Relaxed structures from a DFT study of Al(CH3CH(CH2)CH3)3 adsorbed on Al/Sc-terminated Al3Sc(111) precovered with 2.0 (MeCp) per nm²

They can include metastable forms and reference structures, such as a clean host or a free molecule. Learned potentials proposed many of the starting structures, and made any amorphous part.

A slab (Al85C36H55Sc28), relaxed in rev-vdW-DF2 with the first 56 atoms held:
204
Lattice="15.3199 0 0 -7.66 13.2674 0 0 0 30" pbc="T T F"
Sc 0 0 6
Al 7.66 0 6
Al 2.736 0.948 6
Al 10.396 0.948 6
Sc 5.471 1.895 6
Al 13.131 1.895 6
Al 0.547 2.843 6
Al 8.207 2.843 6
Al 3.283 3.791 6
Sc 10.943 3.791 6
Al -1.641 4.738 6
Al 6.019 4.738 6
Sc 1.094 5.686 6
Al 8.754 5.686 6
Al -3.83 6.634 6
Al 3.83 6.634 6
Al -1.094 7.581 6
Sc 6.566 7.581 6
Al 1.641 8.529 6
Al 9.301 8.529 6
Sc -3.283 9.477 6
Al 4.377 9.477 6
Al -0.547 10.424 6
Al 7.113 10.424 6
Al -5.471 11.372 6
Sc 2.189 11.372 6
Al -2.736 12.32 6
Al 4.924 12.32 6
Al 6.019 0.316 8.364
Al 13.678 0.316 8.364
Al 1.094 1.264 8.364
Sc 8.754 1.264 8.364
Al 3.83 2.211 8.364
Al 11.49 2.211 8.364
Sc -1.094 3.159 8.364
Al 6.566 3.159 8.364
Al 1.641 4.107 8.364
Al 9.301 4.107 8.364
Sc 4.377 5.054 8.364
Al 12.037 5.054 8.364
Al -0.547 6.002 8.364
Al 7.113 6.002 8.364
Al 2.189 6.95 8.364
Sc 9.848 6.95 8.364
Al -2.736 7.897 8.364
Al 4.924 7.897 8.364
Sc 0 8.845 8.364
Al 7.66 8.845 8.364
Al -4.924 9.793 8.364
Al 2.736 9.793 8.364
Al -2.189 10.74 8.364
Sc 5.471 10.74 8.364
Al 0.547 11.688 8.364
Al 8.207 11.688 8.364
Sc -4.377 12.636 8.364
Al 3.283 12.636 8.364
Sc 12.036 0.634 10.733
Sc 2.192 2.539 10.702
Sc 7.671 4.436 10.712
Al 10.397 5.411 10.747
Sc -2.186 6.311 10.719
Sc 3.278 8.21 10.717
Sc 8.761 10.117 10.715
Sc -1.086 12.011 10.726
Al 4.39 0.655 10.813
Al -0.541 1.57 10.829
Al 7.104 1.593 10.846
Al 9.822 2.498 10.767
Al 4.935 3.45 10.799
Al 12.627 3.466 10.761
Al -0.024 4.395 10.758
Al 2.785 5.364 10.758
Al 5.476 6.325 10.826
Al 0.535 7.294 10.752
Al 8.189 7.272 10.807
Al -4.357 8.217 10.818
Al 6.019 9.14 10.801
Al -1.646 9.163 10.83
Al 1.068 10.075 10.763
Al -3.813 11.035 10.79
Al 3.871 11.047 10.75
Al 6.572 12.02 10.828
Al -6.038 12.973 10.796
Al 1.634 12.993 10.763
Sc 10.957 3.792 13.044
Sc 1.093 5.688 13.039
Al -5.434 11.447 13.045
Sc 2.195 11.368 13.043
Al -2.797 12.331 13.03
Al 2.734 0.914 13.067
Al 5.947 4.687 13.053
Al 8.853 5.677 13.118
Al 3.769 6.575 13.148
Al -1.008 7.578 13.13
Al 9.315 8.464 13.053
Al 4.361 9.536 13.131
Al 7.038 10.399 13.068
Al 4.867 12.257 13.118
Al 13.117 1.994 13.162
Al 8.276 2.837 13.16
Al 0.52 2.91 13.151
Al 3.269 3.839 13.178
Al 11.458 6.58 13.154
Al -0.465 10.402 13.179
Al 0.105 13.264 13.178
Al 10.402 0.955 13.301
Al -1.636 4.75 13.284
Al 1.641 8.527 13.262
Sc 15.281 0.021 13.63
Sc 6.526 7.544 13.592
Sc -3.262 9.465 13.6
Sc 5.508 1.863 13.69
H 7.142 5.142 15.653
C 6.837 6.185 15.677
H 5.964 11.476 15.726
C 6.681 12.292 15.742
C 14.02 0.407 15.833
C 4.791 0.725 15.807
C 5.506 6.681 15.788
H 8.802 7.212 15.815
C 7.72 7.291 15.773
C -3.432 8.259 15.849
H 9.76 8.984 15.812
C -4.497 9.202 15.765
C -3.929 10.5 15.781
H 8.648 11.234 15.848
H -4.488 11.43 15.826
C 8.094 12.168 15.809
H -3.492 13.106 15.787
C 6.209 0.743 15.887
H 13.015 0.822 15.904
C 4.334 2.067 15.884
H 3.299 2.399 15.922
H 4.599 6.081 15.856
C 6.934 8.466 15.921
C -2.205 8.973 15.947
C -2.517 10.361 15.858
H -0.795 13.142 15.948
C 0.978 0.207 15.962
C -0.09 1.142 16.004
C 5.475 2.904 16.026
H -0.822 3.179 16.046
H -3.536 7.18 15.959
C 5.56 8.089 15.965
H -0.037 8.963 15.982
H -1.798 11.167 15.989
H 2.024 0.446 16.138
H 8.774 1.772 16.136
C 6.64 2.09 16.055
H 8.317 3.486 16.137
H -0.781 7.348 16.099
H 3.448 8.526 16.076
H 7.313 9.467 16.11
H 4.472 9.975 16.062
H 0.946 3.044 16.155
H 5.443 3.974 16.206
C -0.893 8.404 16.391
C 4.411 8.936 16.419
C 8.018 2.488 16.492
C -0.001 2.568 16.452
H -0.831 8.454 17.492
H 4.39 8.966 17.523
H 8.064 2.505 17.595
H -0.065 2.611 17.553
H 10.455 5.368 17.91
H 9.985 7.084 17.902
H 9.246 10.509 17.944
H 8.595 8.873 18.095
H 6.769 10.478 18.178
C 10.03 6.177 18.526
H -4.57 12.079 18.522
H -2.754 10.246 18.606
C 8.771 9.809 18.655
H 4.337 0.056 18.763
H 8.994 5.902 18.782
H -2.53 6.044 18.776
H -3.028 7.748 18.781
H -1.519 11.501 18.812
H 8.016 12.473 18.983
C 7.404 10.38 19.082
C -4 12.63 19.288
C -3.019 6.822 19.386
C -2.222 10.853 19.36
H 6.59 8.418 19.599
C 7.525 11.78 19.685
C 10.876 6.424 19.778
H 6.533 12.192 19.931
H -4.719 13.229 19.869
C 6.68 9.426 20.035
H -1.636 10.169 19.994
Al -5.223 9.365 20.07
C -3.216 11.671 20.188
H 10.938 5.465 20.328
H -2.393 7.005 20.273
H 5.668 9.787 20.277
H 8.121 11.766 20.613
C 10.241 7.482 20.707
H -2.628 12.293 20.891
H 9.219 7.148 20.976
H 7.228 9.326 20.99
C -4.133 10.74 21.009
H -4.829 11.36 21.61
H 10.808 7.501 21.657
H -3.515 10.197 21.749

A slab (Al85C36H55Sc28), relaxed in rev-vdW-DF2 with the first 56 atoms held:
204
Lattice="15.3199 0 0 -7.66 13.2674 0 0 0 32.5" pbc="T T F"
Sc 0 0 6
Al 7.66 0 6
Al 2.736 0.948 6
Al 10.396 0.948 6
Sc 5.471 1.895 6
Al 13.131 1.895 6
Al 0.547 2.843 6
Al 8.207 2.843 6
Al 3.283 3.791 6
Sc 10.943 3.791 6
Al -1.641 4.738 6
Al 6.019 4.738 6
Sc 1.094 5.686 6
Al 8.754 5.686 6
Al -3.83 6.634 6
Al 3.83 6.634 6
Al -1.094 7.581 6
Sc 6.566 7.581 6
Al 1.641 8.529 6
Al 9.301 8.529 6
Sc -3.283 9.477 6
Al 4.377 9.477 6
Al -0.547 10.424 6
Al 7.113 10.424 6
Al -5.471 11.372 6
Sc 2.189 11.372 6
Al -2.736 12.32 6
Al 4.924 12.32 6
Al 6.019 0.316 8.364
Al 13.678 0.316 8.364
Al 1.094 1.264 8.364
Sc 8.754 1.264 8.364
Al 3.83 2.211 8.364
Al 11.49 2.211 8.364
Sc -1.094 3.159 8.364
Al 6.566 3.159 8.364
Al 1.641 4.107 8.364
Al 9.301 4.107 8.364
Sc 4.377 5.054 8.364
Al 12.037 5.054 8.364
Al -0.547 6.002 8.364
Al 7.113 6.002 8.364
Al 2.189 6.95 8.364
Sc 9.848 6.95 8.364
Al -2.736 7.897 8.364
Al 4.924 7.897 8.364
Sc 0 8.845 8.364
Al 7.66 8.845 8.364
Al -4.924 9.793 8.364
Al 2.736 9.793 8.364
Al -2.189 10.74 8.364
Sc 5.471 10.74 8.364
Al 0.547 11.688 8.364
Al 8.207 11.688 8.364
Sc -4.377 12.636 8.364
Al 3.283 12.636 8.364
Sc 12.038 0.636 10.74
Sc 2.195 2.534 10.71
Al 12.604 3.484 10.729
Al -0.02 4.406 10.736
Sc 7.673 4.429 10.708
Al 2.791 5.366 10.742
Al 10.38 5.425 10.75
Sc -2.191 6.318 10.73
Al 0.546 7.294 10.731
Sc 3.291 8.215 10.726
Sc 8.76 10.112 10.689
Al 3.872 11.052 10.743
Sc -1.094 12.007 10.726
Al 1.642 12.982 10.747
Al 4.381 0.642 10.831
Al -0.54 1.575 10.832
Al 7.099 1.588 10.838
Al 9.82 2.497 10.758
Al 4.94 3.46 10.818
Al 5.488 6.325 10.832
Al 8.193 7.278 10.832
Al -4.373 8.219 10.84
Al -1.649 9.165 10.832
Al 6.033 9.156 10.834
Al 1.075 10.076 10.761
Al -3.833 11.025 10.811
Al 6.581 12.02 10.821
Al -6.031 12.956 10.828
Sc 10.937 3.806 13.024
Sc 1.105 5.697 13.014
Sc 2.208 11.377 13.042
Al -2.817 12.277 13.043
Al 2.73 0.893 13.107
Al 13.084 2.036 13.087
Al 8.282 2.833 13.148
Al 0.52 2.961 13.114
Al 5.966 4.72 13.094
Al 3.777 6.562 13.11
Al -0.969 7.58 13.082
Al 9.31 8.501 13.118
Al 4.364 9.562 13.123
Al 7.086 10.465 13.098
Al -5.474 11.408 13.136
Al 4.881 12.252 13.123
Al 0.118 13.258 13.12
Al 3.282 3.841 13.162
Al 8.805 5.702 13.162
Al 11.431 6.577 13.157
Al -0.444 10.409 13.169
Al 10.394 0.969 13.292
Al -1.64 4.748 13.264
Al 1.657 8.537 13.267
Sc 15.236 0.108 13.628
Sc 5.484 1.847 13.641
Sc -3.192 9.412 13.643
Sc 6.524 7.574 13.657
H 12.818 1.395 15.548
C 13.804 0.93 15.583
C 5.955 0.486 15.708
C -0.272 1.613 15.701
H -0.142 2.694 15.703
C 5.085 7.755 15.722
H 4.01 7.93 15.684
H -1.359 12.723 15.671
C 4.605 0.919 15.839
C 6.787 1.635 15.8
H 7.874 1.636 15.823
H 8.15 4.765 15.845
C 5.721 6.483 15.822
C 6.089 8.751 15.847
H 8.341 10.573 15.826
C 6.387 12.81 15.808
H 3.736 0.268 15.891
H 2.498 2.906 15.905
H 5.197 5.532 15.85
H -1.06 6.561 15.935
H -3.8 7.096 15.946
H 0.048 7.958 15.932
C -3.428 8.116 15.857
C -2.056 8.489 15.898
C -4.218 9.297 15.894
H 5.917 9.822 15.9
C -2.01 9.914 15.892
C -3.34 10.41 15.921
H 5.614 12.05 15.914
C 0.723 0.645 15.986
C 4.591 2.328 16.026
C 5.944 2.763 15.978
C 7.114 6.684 16.026
C 7.332 8.087 16.014
H -5.297 9.337 15.966
H -1.099 10.5 16.011
H -3.629 11.452 16.012
C 7.772 12.634 16.072
H 1.765 0.85 16.209
H 6.281 3.777 16.161
H 8.287 8.551 16.233
H 3.593 4.224 16.333
C -0.924 7.592 16.297
H 9.15 6.111 16.411
C 3.414 3.148 16.463
C 8.139 5.679 16.46
C 8.438 11.389 16.556
H -5.812 11.563 16.735
H -0.872 7.553 17.4
H 3.207 2.973 17.534
H 7.953 5.375 17.505
H 7.99 11.043 17.503
H 6.646 9.044 18.52
H 6.229 11.413 18.733
H 13.611 0.499 18.783
H -0.912 2.084 18.804
H 4.663 10.604 18.762
H 0.025 0.612 19.158
C 14.371 1.105 19.308
C 5.592 10.75 19.347
H 4.468 8.213 19.423
C 6.303 9.39 19.513
H 8.236 10.29 20.019
H 5.864 7.333 20.096
C 5.363 8.314 20.057
C 7.543 9.523 20.401
H 11.869 1.25 20.532
H 12.596 2.869 20.457
H 8.095 8.573 20.476
C 14.038 1.258 20.793
C 12.656 1.894 20.966
Al 5.213 11.748 21.029
H 5.024 8.556 21.079
H -0.543 1.963 21.222
H 7.265 9.812 21.433
H 7.505 12.781 21.415
H 2.736 11.798 21.544
C 6.484 13.187 21.556
H 3.384 10.191 21.777
H 12.408 2.047 22.027
C 3.571 11.252 22.028
H 14.049 0.116 22.638
H 10.244 0.155 23.468
C 3.488 11.436 23.553
H 12.011 0.171 23.662
H 2.553 10.965 23.913
H 4.689 9.659 23.979
H 5.615 11.182 23.967
C 3.429 12.911 23.954
C 4.65 10.725 24.252
H 3.312 13.023 25.042
H 4.569 10.789 25.348

A slab (Al84C24H28Sc28), relaxed in rev-vdW-DF2 with the first 56 atoms held:
164
Lattice="15.3199 0 0 -7.66 13.2674 0 0 0 30" pbc="T T F"
Sc 0 0 6
Al 7.66 0 6
Al 2.736 0.948 6
Al 10.396 0.948 6
Sc 5.471 1.895 6
Al 13.131 1.895 6
Al 0.547 2.843 6
Al 8.207 2.843 6
Al 3.283 3.791 6
Sc 10.943 3.791 6
Al -1.641 4.738 6
Al 6.019 4.738 6
Sc 1.094 5.686 6
Al 8.754 5.686 6
Al -3.83 6.634 6
Al 3.83 6.634 6
Al -1.094 7.581 6
Sc 6.566 7.581 6
Al 1.641 8.529 6
Al 9.301 8.529 6
Sc -3.283 9.477 6
Al 4.377 9.477 6
Al -0.547 10.424 6
Al 7.113 10.424 6
Al -5.471 11.372 6
Sc 2.189 11.372 6
Al -2.736 12.32 6
Al 4.924 12.32 6
Al 6.019 0.316 8.364
Al 13.678 0.316 8.364
Al 1.094 1.264 8.364
Sc 8.754 1.264 8.364
Al 3.83 2.211 8.364
Al 11.49 2.211 8.364
Sc -1.094 3.159 8.364
Al 6.566 3.159 8.364
Al 1.641 4.107 8.364
Al 9.301 4.107 8.364
Sc 4.377 5.054 8.364
Al 12.037 5.054 8.364
Al -0.547 6.002 8.364
Al 7.113 6.002 8.364
Al 2.189 6.95 8.364
Sc 9.848 6.95 8.364
Al -2.736 7.897 8.364
Al 4.924 7.897 8.364
Sc 0 8.845 8.364
Al 7.66 8.845 8.364
Al -4.924 9.793 8.364
Al 2.736 9.793 8.364
Al -2.189 10.74 8.364
Sc 5.471 10.74 8.364
Al 0.547 11.688 8.364
Al 8.207 11.688 8.364
Sc -4.377 12.636 8.364
Al 3.283 12.636 8.364
Sc 12.036 0.631 10.707
Al 7.153 1.59 10.74
Sc 2.193 2.526 10.729
Al -0.014 4.399 10.74
Sc 7.654 4.431 10.718
Sc -2.18 6.312 10.711
Sc 3.286 8.213 10.716
Sc 8.752 10.097 10.715
Sc -1.089 12.011 10.725
Al 4.354 0.604 10.75
Al -0.538 1.566 10.814
Al 9.855 2.55 10.814
Al 4.91 3.515 10.761
Al 12.564 3.483 10.808
Al 2.777 5.364 10.769
Al 10.396 5.364 10.823
Al 5.448 6.296 10.768
Al 0.536 7.312 10.757
Al 8.246 7.254 10.757
Al -4.362 8.233 10.807
Al -1.668 9.157 10.8
Al 5.999 9.214 10.768
Al 1.105 10.112 10.827
Al -3.818 11.043 10.826
Al 3.825 11.061 10.835
Al 6.577 12.012 10.841
Al 1.649 12.94 10.82
Al -6.036 12.958 10.802
Sc 5.472 1.923 13.034
Sc 1.109 5.694 13.044
Sc 6.551 7.585 13.049
Al -5.451 11.448 13.042
Al 7.629 0.103 13.103
Al 2.832 0.935 13.127
Al 10.339 0.987 13.076
Al 13.156 1.951 13.052
Al 8.175 2.808 13.136
Al 0.521 2.944 13.109
Al -1.56 4.727 13.115
Al 11.431 6.685 13.053
Al 1.603 8.478 13.149
Al 9.246 8.47 13.137
Al -0.572 10.33 13.051
Al 4.958 12.278 13.127
Al 8.717 5.759 13.166
Al -1.045 7.576 13.157
Al 4.433 9.485 13.157
Al 7.082 10.409 13.186
Al -2.75 12.395 13.158
Al 3.293 3.811 13.298
Al 5.999 4.758 13.289
Al 3.834 6.624 13.272
Sc 0.037 0.062 13.646
Sc 10.928 3.819 13.622
Sc 2.15 11.377 13.588
Sc -3.3 9.486 13.676
C 0.767 11.836 15.634
H -0.255 12.21 15.596
C 1.253 0.846 15.731
H 2.223 1.341 15.737
C -0.008 1.501 15.725
H -0.151 2.579 15.72
C 11.685 4.942 15.722
H -3.017 5.833 15.698
H 9.578 9.834 15.705
H 9.589 0.46 15.786
H 13.213 3.319 15.843
C 12.169 3.611 15.804
C 10.266 4.892 15.835
H -1.139 7.119 15.837
H 0.524 9.609 15.805
C -4.66 9.716 15.751
C 1.177 10.477 15.761
C -3.687 10.753 15.802
H -3.867 11.824 15.789
C 1.928 12.644 15.753
C 14.302 0.513 15.905
C 11.052 2.748 15.948
H 9.591 5.744 15.91
C -3.982 8.479 15.937
H 5.816 10.916 15.885
C 3.044 11.788 15.939
C -6.648 12.727 15.931
H 13.24 0.71 16.033
H 8.212 2.119 16.035
C 9.868 3.539 16
H 10.85 7.516 16.05
C -2.423 10.144 16.007
C 2.582 10.44 15.969
H 11.112 1.678 16.127
H 7.733 3.824 16.14
H 2.877 8.303 16.064
C -2.598 8.739 16.126
H 4.389 9.231 16.08
H -5.893 11.967 16.094
H 4.062 12.111 16.137
C 7.277 12.514 16.066
H -1.494 10.673 16.192
C 8.505 3.099 16.441
C 3.344 9.232 16.424
H 7.378 10.419 16.548
C 6.645 11.239 16.53
C -1.56 7.774 16.622
H -0.716 8.315 17.072
H -1.984 7.119 17.399
H 8.479 3.022 17.542
H 3.359 9.194 17.527
H 6.25 11.357 17.554
